Computed values

Formula	Symmetry	Theory	Formation energy [eV/atom]
Al3Fe2La3	C2/m	r²SCAN	-0.21
Rh6MgY5	Immm	r²SCAN	-0.82
Pt3Ca3Ge	C2/m	r²SCAN	-0.95
BiN3S4Cl4	P-1	r2SCAN+rVV10	-0.23
PdLuGe	Imm2	r²SCAN	-0.99
CeLaBr6	P-6	r2SCAN+U	-2.27
cubic double perovskite barium yttrium ruthenate	-	r²SCAN	-2.75
CeBiFe2O6	Pc	r2SCAN+U	-2.17